Compound & Symmetry & Functional & Remark & E$_{mix}$ (ref. NaTaO$_{3}$ and LiTaO$_{3}$, both P4/mbm) [meV per atom] \\
\hline
NaLiTa$_{2}$O$_{6}$ & No. 65 & PBE & doubtful: it includes the strain energy of another functional's geometry & 5.269 \\